Computed values

Task: estimate the r2SCAN result for Al2PtLi2 [R-3m].
Answer: daylight through a 10 nm film 50 %, width of hyperbolic range 0.00 eV and mean interband ε2 from 800 to 2500 nm 13

Task: estimate the r²SCAN+U+rVV10 shifted to the HSE06 gap result for PdMn3O8 [R-3m].
Answer: refractive index at long wavelengths 2.56, electronic permittivity 6.57, refractive index at 589 nm 2.73, birefringence at long wavelengths 0.554, birefringence at 589 nm 0.635 and Abbe number 12

Task: estimate the r2SCAN result for BiYbO4 [P2/c].
Answer: electron effective mass 0.35 m_e

Q: What does r2SCAN give for Al2Au2Ag [P-1]?
A: The elastic constant (C44) is 49.5 GPa, the elastic constant (C55) is 43.8 GPa, the elastic constant (C66) is 33.8 GPa, the elastic constant (C14) is -6.0 GPa, the elastic constant (C15) is 17.4 GPa and the elastic constant (C16) is 18.3 GPa.

Q: What does r²SCAN+rVV10 give for Eu4Sb2O [I4/mmm]?
A: The bulk modulus is 51 GPa.

Task: estimate the r²SCAN+U result for Np3PaK4O12 [R-3].
Answer: magnetisation 0.22 T

Q: What does r2SCAN give for Ga3Pd2RuMg3 [P-62m]?
A: The mean Bader basin volume (Mg) is 5.8 Å³, the mean Bader basin volume (Ru) is 22.1 Å³, the mean Bader basin volume (Pd) is 25.8 Å³ and the mean Bader basin volume (Ga) is 17.8 Å³.

Task: estimate the r²SCAN+rVV10 result for C21H28Cl6O3 [P1].
Answer: formation energy -0.24 eV/atom

Q: What does r2SCAN give for Y4Nb2Zn3C3 [C2/c]?
A: The formation energy is -0.46 eV/atom.

Q: What does r2SCAN give for YTiAu4 [P4/mmm]?
A: The nearest neighbours (Au–Au) is 2.76 Å, the nearest neighbours (Ti–Au) is 2.83 Å and the nearest neighbours (Y–Au) is 2.99 Å.

Task: estimate the r2SCAN result for PbRb6F12 [R-3].
Answer: field gradient Vzz (Rb) -4.02 ×10²¹ V/m², field gradient's asymmetry (Rb) 0.73, quadrupole coupling size (Rb) 13.0 MHz, highest NQR line (Rb) 7.03 MHz, field gradient Vzz (Pb) 8.09 ×10²¹ V/m² and field gradient's asymmetry (Pb) 0.00

Q: What does r²SCAN+U give for MoCeCa2O6 [P21/c]?
A: The electron effective mass is 13.00 m_e.

Q: What does r²SCAN+rVV10 give for AlAgSiTe4 [I-4]?
A: The electron density of states mass is 0.48 m_e, the effective density of conduction states at 300 K is 8.3e+18 per cm³, the distance to the next conduction band is 0.82 eV, the hole mass is 0.66 m_e, the hole density of states mass is 1.7 m_e and the effective density of valence states at 300 K is 5.6e+19 per cm³.

Q: What does r²SCAN+U give for CoNa3K3F8 [R-3m]?
A: The magnetisation is 0.15 T.

Q: What does r2SCAN give for Mg3HgSe4 [P-43m]?
A: The r2SCAN gap without the coupling is 1.87 eV.

Q: What does r²SCAN+rVV10 give for CdSbAt [P21/m]?
A: The electrons per atom (filled shells, Cd 4d) is 10, the band centre from the valence band top (filled shells, Cd 4d) is -8.96 eV, the electrons per atom (filled shells, Sb 5s) is 1.8, the band centre from the valence band top (filled shells, Sb 5s) is -9.53 eV, the electrons per atom (filled shells, Sb 5p) is 3.6 and the band centre from the valence band top (filled shells, Sb 5p) is -2.83 eV.

Task: estimate the r2SCAN result for strontium hexafluorogermanate [R-3].
Answer: electron density of states mass 0.64 m_e, effective density of conduction states at 300 K 1.3e+19 per cm³, distance to the next conduction band 3.38 eV, hole mass 15 m_e, hole density of states mass 23 m_e and effective density of valence states at 300 K 2.8e+21 per cm³

Q: What does r2SCAN give for RhSr2C2 [P-3m1]?
A: The interband ε2 (3 eV) is 5.0 and the interband ε2 (5 eV) is 3.5.

Task: estimate the r2SCAN result for Au4Sc3Si2 [C2/m].
Answer: volume 18.1 Å³/atom

Q: What does r2SCAN give for PuB2C [R-3m]?
A: The mean Bader basin volume (Pu) is 18.0 Å³, the mean Bader basin volume (B) is 7.5 Å³ and the mean Bader basin volume (C) is 12.9 Å³.

Q: What does HSE06 give for RbAgO [I4/mmm]?
A: The calculated band gap is 2.85 eV.

Q: What does r2SCAN give for Fe2Hf4AsP [Pm]?
A: The volume is 17.0 Å³/atom.

Q: What does r²SCAN+U give for UGaRbBr6 [P-31c]?
A: The electrons per atom (filled shells, Rb 4p) is 6.0, the band centre from the valence band top (filled shells, Rb 4p) is -10.16 eV, the electrons per atom (filled shells, Ga 4s) is 2.0, the band centre from the valence band top (filled shells, Ga 4s) is -2.76 eV, the electrons per atom (filled shells, Ga 4p) is 0.9 and the electrons per atom (filled shells, U 6d) is 2.2.

Q: What does r2SCAN give for Hf4Zr2In3N3 [C2/c]?
A: The electrons per atom (filled shells, Hf 5d) is 2.7, the band centre from the Fermi level (filled shells, Hf 5d) is -3.04 eV, the electrons per atom (filled shells, Zr 4d) is 2.8, the band centre from the Fermi level (filled shells, Zr 4d) is -2.78 eV, the electrons per atom (filled shells, In 5s) is 1.1 and the band centre from the Fermi level (filled shells, In 5s) is -5.90 eV.